Computed values

Within optB88-vdW//rev-vdW-DF2, chlorine transfer from adsorbed SiClF₃ to the Si-terminated (101̄1) surface of hexagonal MoSi₂ to form adsorbed SiF₃ (remark: not checked against measurements) is found to have a reaction energy (each species adsorbed separately) of -0.76 eV.
Within RPBE//rev-vdW-DF2, the surface reaction N₂(ad) → 2 N(ad) on Ru(0001) with coadsorbed NH (5.9 nm⁻²) (1.02 nm² cell) (remark: not checked against measurements) is found to have a reaction energy (each species adsorbed separately) of -0.42 eV.
The reaction [C2H3O2]* + MoOCl4 → Cl* + [C2H3O2]MoOCl3* at a full inhibitor layer of acetic acid (bound by AcOH + OH* → C2H3O2* + H2O; 5.4 per nm²), less one molecule per cell, on amorphous Al₂O₃ with 7.2 OH/nm² (1.11 nm² cell, gas at 10 Pa) was studied in transition-state theory on rev-vdW-DF2//r²SCAN+rVV10 (remark: not checked against measurements; one patch of a glass that a learned potential made; the reference layer relaxed to a lower form; the slab has a lower form; with estimated vibrations), where its log10 of the rate constant of the reaction from the adsorbed state in s⁻¹ (400 °C) equals -1.7.
Within r²SCAN+rVV10, an unsupported 6-cation-layer Hf₀.₅Zr₀.₅O₂ (001) slab cleaved from the monoclinic P21/c phase (Hf and Zr in alternate planes, with 1 × (O added as a peroxide) on each face per 27 Å² cell) (remark: not checked against measurements) is found to have a mean bond length of peroxide O bound to 2 cations (at the face with the higher vacuum level) of 2.20 Å and a mean Bader charge of peroxide O bound to 2 cations (at the face with the higher vacuum level) of -0.70 e.
the transfer of one chlorine atom from adsorbed Al(CH₃CH(CH₂)CH₃)Cl₂ to the Al/Ni-terminated NiAl(110) surface leaving adsorbed Al(CH₃CH(CH₂)CH₃)Cl was studied in harmonic transition-state theory on optB88-vdW//rev-vdW-DF2 (remark: the same calculation in rev-vdW-DF2 missed its lab check on barriers), where its log10 of the forward rate constant in s⁻¹ (200 °C) equals 7.6, its log10 of the forward rate constant in s⁻¹ (300 °C) equals 8.6, its log10 of the forward rate constant in s⁻¹ (400 °C) equals 9.3, its log10 of the backward rate constant in s⁻¹ (300 °C, per site at unit coverages) equals 11.9 and its log10 of the reaction probability per collision from the gas (300 °C) equals 0.0.
Within rev-vdW-DF2, CH₃C(CH₂)OH adsorbed on the Rh(111) surface (remark: this method missed its lab check on binding energies) is found to have a harmonic free energy of adsorption at 10 Pa (200 °C) of -0.01 eV, a harmonic free energy of adsorption at 10 Pa (300 °C) of 0.27 eV and a harmonic free energy of adsorption at 10 Pa (400 °C) of 0.55 eV.
Within HSE06 on r²SCAN geometries, an In atom (neighbours O at 2.08, 2.09, 2.10, 2.20 and 2.32 Å; nearest metal In at 3.10 Å; 2.28 Å from the defect) at an O vacancy (charge +1; the missing O was bonded to 1 In, 2 Ga and 1 Zn; nearest metals Ga at 1.8 Å, Zn at 2.1 Å, In at 2.3 Å, Ga at 2.3 Å and Ga at 3.4 Å) in a-InGaZnO₄ (remark: not checked against measurements; a learned potential made the glass; it may ionize in a larger cell; this method's Ga and In couplings were 30 to 70% too small in two measured radicals; the isotropic part lacks core polarization; this form is never the stable one in HSE06) is found to have an isotropic ¹¹⁵In hyperfine coupling of 475 MHz, a principal ¹¹⁵In hyperfine value (smallest in size) of 459 MHz, a principal ¹¹⁵In hyperfine value (middle in size) of 461 MHz and a principal ¹¹⁵In hyperfine value (largest in size) of 505 MHz.
The reaction C4H10O3P* + H2O → BuPO3H2 + OH* at a full inhibitor layer of butylphosphonic acid (bound by BuPO3H2 + OH* → PC4H10O3* + H2O; 0.7 per nm²) on methylated amorphous SiO2 (a model of SiOCH), with 2.8 Si-CH3 and 1.4 OH per nm² (1.45 nm² cell) was studied in r²SCAN+rVV10 (remark: one patch of a glass that a learned potential made; the slab may have a lower form), where its length of the new O-Si bond in the product equals 1.62 Å.
the reaction of adsorbed SiCl with adsorbed H to form adsorbed HCl and adsorbed Si on molybdenum (321) was studied in RPBE//rev-vdW-DF2 (remark: the barrier may be far too high, as the path may not begin at the reactant's lowest pose; probably too high; only an estimate, as no saddle converged; the top lies below the separated reactants or products), where its activation barrier from the separately adsorbed reactants equals 1.45 eV.
Within DFT-r2SCAN, Tiᵢ in TiAl₃ (I4/mmm, tetragonal) (D022 structure) (remark: this method missed its lab check on diffusion in compounds; its lowest form is Ti on Al's site plus Al interstitial; uses lower magnetic states in which it wasn't relaxed) is found to have a migration barrier (in the basal plane) of 1.93 eV, an activation energy of diffusion, formation plus migration (in the basal plane, stoichiometric crystal at 300 °C) of 5.50 eV, a migration barrier counted from the lowest metastable state on its path (in the basal plane) of 1.34 eV, a saddle-point energy relative to the unreconstructed defect (in the basal plane) of 0.66 eV, a migration barrier (along c) of 2.06 eV and an activation energy of diffusion, formation plus migration (along c, stoichiometric crystal at 300 °C) of 5.63 eV.
the breaking of the Si-O bond in a cluster model of SiO₂, Si(OH)₂F-OSiH₃, on reaction with H₃PO₄ in the aqueous phase (3 further explicit waters, etchant at 1 mol/L, associative path) was studied in DLPNO-CCSD(T)/CBS//B3LYP-D4 plus ωB97M-V/SMD solvation (remark: this method missed its lab check), where its Gibbs energy barrier at 25 °C (largest rise from the reactants or any minimum reached first) equals 81.2 kJ/mol and its log10 of the Eyring rate per bond in s⁻¹ (25 °C, 1 mol/L of etchant) equals -1.4.
Within optB86b-vdW on r²SCAN geometries, Al_W in WSi₂ (I4/mmm, tetragonal) (rich limits set by the pure elements or spontaneous vacancies, ignoring other compounds) (remark: not checked against measurements; may not be converged with the cell's size) is found to have a solution energy (W-rich, Al from bulk Al) of 3.14 eV and a solution energy (Si-rich, Al from bulk Al) of 2.22 eV.
Within DFT-r2SCAN, an O atom (of a hydroxyl; neighbours Zn at 2.04 Å (which has 4 O), In at 2.17 Å (6 O), In at 2.24 Å (5 O); H at 0.979 Å; 0.98 Å from the defect) at interstitial H (charge +1; as a hydroxyl; nearest metals Zn at 2.5 Å, In at 2.5 Å, In at 2.7 Å, In at 2.7 Å and In at 2.8 Å) in amorphous In-Zn oxide (In:Zn = 1:2) (remark: not checked against measurements; a learned potential made the glass; without the cell's charged background, about 0.2 eV higher per unit of positive charge; with the core hole its sign may differ) is found to have an initial-state O 1s binding-energy shift (relative to its element's mean in the defect-free film) of 0.94 eV and an initial-state O 1s binding-energy shift (relative to the same atom without the defect) of 1.34 eV.
Ge-doped tetragonal ZrO₂ (P42/nmc) with 6.25% of the cation sites substituted (clamped to the polar phase's (001) plane at +2% biaxial strain, in its own lowest orientation, one quasi-random Zr30Ge2O64 cell) was studied in r²SCAN+rVV10 (remark: the tetragonal cell is distorted, and is tetragonal only on average), where its density equals 5.814 g/cm³ and its effective polar phonon frequency equals 302 cm-1.
A vacancy of Ge next to interstitial F in diamond-cubic Ge (Fd-3m) (net spin 2 μB at charge -1 and 1 μB at charge -2) was studied in DFT-r2SCAN (remark: the spin is unsure; a lower electronic state was found; the carrier changes its orbital on the way; such barriers missed their lab check, and real ones can be far lower), where its Marcus capture barrier (electron capture at charge -1) equals 0.00 eV and its Marcus capture barrier (hole capture at charge -2) equals 0.19 eV.
Within r²SCAN+rVV10 + harmonic transition-state theory on rescaled r²SCAN geometries and vibrations, interstitial H (Hᵢ) diffusion in ZrC (Fm3̄m, cubic) (no tunneling, under 1 bar of H2, as if the solution stayed dilute and no compound formed) (remark: not checked against measurements) is found to have a log10 of the permeability in atoms/(m s) (100 °C) of 1.8, a log10 of the permeability in atoms/(m s) (400 °C) of 9.4 and a log10 of the permeability in atoms/(m s) (800 °C) of 12.9.
Within HSE06 (partly with r²SCAN force constants) + T-matrix and Boltzmann transport, Y on Si's site in zinc-blende GeSi (F-43m) (ordered model, charge +1, Y relaxed off the site, no free-carrier scattering) (remark: the same calculation in r2SCAN missed its lab check on dopants that give free carriers; rough, as its electronic state depends on the k-points; the real, disordered material conducts heat much less well) is found to have a threshold defect concentration (lowering the lattice thermal conductivity at 300 K by 10%) of 9.4e+17 cm⁻³ and a threshold defect concentration (lowering the lattice thermal conductivity at 300 K by 50%) of 1.5e+19 cm⁻³.
Within r²SCAN with semicore states, an O atom (bonded to 2 In and 2 Zn at 1.97 to 2.18 Å) (the higher in coupling of 2 such) in indium zinc oxide (amorphous, 1 In per 3 Zn) (defect-free, quenched sample 3) (remark: such values missed their lab check; a learned potential made the glass) is found to have a quadrupole coupling C_Q of ¹⁷O of 3.18 MHz.
the gas-phase dissociation HfCl4(NH3) → HfCl4 + NH3 was studied in PBE0-D3(BJ)//ωB97X-D3(BJ) (remark: not checked against measurements), where its bond dissociation energy at 0 K equals 0.95 eV.
the gas-phase reaction GeMe3Br → GeMe2Br + Me was studied in a collision-limit estimate on ωB97M-V//PBE0-D3(BJ) (remark: not checked against measurements), where its log10 of an upper bound on the high-pressure rate constant in s⁻¹ (200 °C) equals -17.6, its log10 of an upper bound on the high-pressure rate constant in s⁻¹ (300 °C) equals -11.3 and its log10 of an upper bound on the high-pressure rate constant in s⁻¹ (400 °C) equals -6.8.
wz-AlN:Be,Ti with 8.33% Be and 8.33% Ti as percentages of all cation sites (stress-free, one quasi-random Al40Be4Ti4N48 cell, single domain) was studied in r²SCAN+rVV10 (remark: this method missed its lab check), where its piezoelectric constant d33 equals 7.2 pm/V, its piezoelectric constant d31 equals -2.6 pm/V, its piezoelectric constant d15 equals -1.9 pm/V and its piezoelectric constant d33,f of a clamped film (along c) equals 5.33 pm/V.
Within r²SCAN molecular dynamics, the recoil ejection of SiCl from the surface of Si(100)-(2×1), with one H on each dimer atom, then modified (H replaced by Cl: 3.4 per nm²) (kick along the outward normal to the group SiCl as a whole, which has 3 Si-Si bonds to the surface and whose Si lies 1.96 Å below the highest atom, 1.18 nm² cell at 0 K, one trajectory after a recoil of 10.13 eV) is found to have a gain in potential energy (at 111.6 fs) of 7.74 eV and a gain in potential energy (at 140.2 fs) of 8.06 eV.
A Ga atom (neighbours O at 1.87, 1.89 and 1.89 Å; nearest metal Zn at 3.07 Å; 1.91 Å from the defect) with the most spin in its sphere at an O vacancy holding one H (charge 0; as H on metal; the missing O was bonded to 2 Ga and 1 Zn; nearest metals Ga at 1.9 Å, Ga at 1.9 Å, Zn at 2.0 Å, Ga at 3.6 Å and Ga at 3.6 Å) in gallium zinc oxide (amorphous, 1 Ga per 1 Zn) was studied in HSE06 on r²SCAN geometries (remark: not checked against measurements; a learned potential made the glass; it may ionize in a larger cell; this method's Ga and In couplings were 30 to 70% too small in two measured radicals; the isotropic part lacks core polarization; this form is never the stable one in HSE06), where its isotropic ⁶⁹Ga hyperfine coupling equals 3635 MHz, its principal ⁶⁹Ga hyperfine value (smallest in size) equals 3564 MHz, its principal ⁶⁹Ga hyperfine value (middle in size) equals 3565 MHz and its principal ⁶⁹Ga hyperfine value (largest in size) equals 3778 MHz.
Within HSE06-D3(BJ)//r²SCAN+rVV10, the reaction [C6H6N]* + Ru(tmm)(CO)3 → [C6H6N]Ru(tmm)(CO)2* + CO (Ru(tmm)(CO)3 = tricarbonyl(trimethylenemethane)ruthenium) at a full inhibitor layer of aniline (bound by aniline + OH* → C6H6N* + H2O; 2.3 per nm²), less one molecule per cell, on hydroxylated monoclinic ZrO₂(1̄11) with 4.5 bridging OH nm⁻² (1.33 nm² cell) (remark: not checked against measurements; an unconfirmed saddle) is found to have a transition-state energy (relative to the separated reactants) of 0.97 eV and an activation barrier (from the adsorbed state) of 2.07 eV.